At the r²SCAN level, the (010) surface of Co6Al5Ge [Cmmm] (12.0 Å film) (remark: doubtful) shows a surface energy of 2.16 J/m².

According to r²SCAN+rVV10, Pt3Nb2S6Se4 [P3m1, trigonal] has a lattice constant a of 3.539 Å and a lattice constant c of 28.22 Å.

At the MACE-MPA-0 (machine-learned potential) level, Al5Pd4Co(110) surface [P4/mmm, tetragonal] (8.5-Å-thick slab) shows a surface energy of 1.26 J/m².

According to AM05, In2Ti2N(11-20) surface [R-3m, rhombohedral] (10.9-Å-thick slab) has a work function of 3.35 eV.

According to rVV10, a 2D slab of GaSe2 [P-1, triclinic] (1-layer slab) has an ionization potential of 4.86 eV.

At the r²SCAN level, a (100) slab of silver antimony disulfide (AgSbS2) [Pnma, orthorhombic] (12.4-Å-thick slab) shows an electron affinity of 4.84 eV.

At the r²SCAN level, a slab model of the (100) surface of Al8Mo2Nb (with a thickness of about 14 Å, orientation given in the ordered crystal's own axes) shows a work function of 3.85 eV.

At the HISS level, a Li substitutional on Cu in Cu4Sc3Ge4 [Immm, orthorhombic] (dopant: Li, 12.5%) shows a density of states within about 0.4 eV of the Fermi level of 0.173 states/eV per atom.

According to HSE12, Pb2HgSr4 [R-3m, rhombohedral] has a computed band gap of 0.40 eV.

At the MACE-MPA-0 (machine-learned potential) level, BeK2O2 [P2_1/c, monoclinic] shows a volume of 17.1 Å³ per atom.

At the PBEsol level, PtRuBaO6 [P312, trigonal] shows a transverse speed of sound in a polycrystal of 2.232 km/s and an elastic Debye temperature of 303.9 K.

According to MACE-MPA-0 (machine-learned potential), Ru3Cr(001) surface [Pmmn, orthorhombic] (9.2-Å-thick slab) has a surface energy of 2.62 J/m².

At the optB88-vdW level, a slab model of the (100) surface of ordered Hf0.5Zr0.5Zn2 (approximately 8 Å in thickness, {11-20}-oriented in the parent hexagonal frame, lithium in place of the outermost zinc) shows a work function of 3.46 eV.

At the PBEsol level, neutral antisite Ge on the Rh sublattice (5-fold site) in Rh5Ge7 [I4mm, tetragonal] (supercell of 36 atoms, under germanium-rich conditions) shows a defect formation energy of 1.69 eV.

At the PBEsol level, AuKCl2 [P6_3/mmc, hexagonal] shows a lowest optical phonon at the zone centre (negative if imaginary) of 15.37 cm⁻¹, a mean electronic relative permittivity of 2.440, a long-wavelength refractive index (mean over directions) of 1.562 and a birefringence (extraordinary less ordinary index) of 0.246.

At the HSE06 level, Zn substituting for Ru in RuN2 [Pnnm] (1 in 8) shows a density of states within about 0.4 eV of the Fermi level of 0.187 states/eV per atom.

According to HISS, the (001) surface of Mg3RhGa2 [Immm] (7.7 Å film) has a density of states within about 0.2 eV of the Fermi level of 0.458 states/eV per atom.

At the r²SCAN level, the (110) surface of Y4Au5In [P4/mmm] (5.0 Å film) shows a mean distance to the nearest neighbour of 2.890 Å, a distance between the film's outermost nuclei of 3.122 Å and a shortest distance between two atoms of 2.872 Å.

According to r²SCAN, a Ru substitutional on Rh in InCuPdRh [F-43m, cubic] (substituted fraction x = 1/8) has a density of states within about 0.4 eV of the Fermi level of 0.445 states/eV per atom.

According to HSE06, a Li substitutional on Ga (11-fold site) in Ga5IrTi [P4/mmm, tetragonal] (substituted fraction x = 1/20) (remark: doubtful: the cells may differ in a second way, such as a distortion that only some of them made, so their differences needn't come from the stated change) has a density of states within about 0.4 eV of the Fermi level of 0.250 states/eV per atom.

At the PBEsol level, an Al substitutional on Co in AuCo2Te4 [I4_1/amd, tetragonal] (substituted fraction x = 1/8) shows a lattice constant a of 7.694 Å, a lattice constant c of 10.89 Å, a mean distance from the doped site to its 6 nearest neighbours of 2.717 Å and a change in volume per atom of 2.509 %.

At the MS-B86bl level, a slab model of the (10-11) surface of Ag2Pd7 (around 11 Å thick, {311} surface in the parent cubic setting) shows a work function of 4.62 eV.

According to r²SCAN, the neutral O self-interstitial in Cu2AsO4 [I4_1/amd, tetragonal] (28-atom supercell) has a density of states within about 0.4 eV of the Fermi level of 0.217 states/eV per atom, a spin polarisation near the Fermi level of -99.41 %, a net spin moment of the cell of 6 μB and a largest spin moment on one atom of 0.592 μB.

According to optB88-vdW, Sr substituting for La (7-fold site) in La4Ni3Pb4 [R3] (1 in 12) has a density of states within about 0.4 eV of the Fermi level of 0.755 states/eV per atom.

At the r²SCAN+D3(BJ) level, a sheet of NbS2 [P-6m2] (2 layers) shows a density of states within about 0.2 eV of the Fermi level of 0.890 states/eV per atom.

According to r²SCAN+SOC, an As substitutional on Si in NiSrSi2 [R-3m, rhombohedral] (substituted fraction x = 1/16) (remark: doubtful: it includes the strain energy of another functional's geometry) has a substitution energy of -0.12 eV.

At the vdW-DF2 level, a neutral interstitial O atom in Ru3Te8 [R-3, rhombohedral] (supercell of 33 atoms, under ruthenium-rich conditions) (remark: doubtful: it includes the strain energy of another functional's geometry) shows a defect formation energy of -0.69 eV.

At the HSE06 level, the (100) surface of CaRuIrSi2 [I-4m2] (8.2 Å film) (remark: doubtful: it includes the strain energy of another functional's geometry) shows a surface energy of 2.12 J/m².

According to optB88-vdW, Cu4NiPtCo2(11-20) surface [P3m1, trigonal] (6.4-Å-thick slab) has a work function of 4.54 eV.

At the HSE06 level, VZnInF6 [P312, trigonal] shows a largest spin moment on one atom of 1.902 μB.

At the SevenNet-0 (machine-learned potential) level, Nb2WSi2 [P4/mbm] shows an elastic constant C44 of 70.11 GPa, a Poisson's ratio (Hill average) of 0.385, a longitudinal speed of sound in a polycrystal of 5.220 km/s, a transverse speed of sound in a polycrystal of 2.256 km/s and an elastic Debye temperature of 303.1 K.

According to HSE06, a Nb substitutional on Ti in TiZr2GeO8 [C222, orthorhombic] (substituted fraction x = 1/4) has a net spin moment of the cell of 1 μB and a largest spin moment on one atom of 0.701 μB.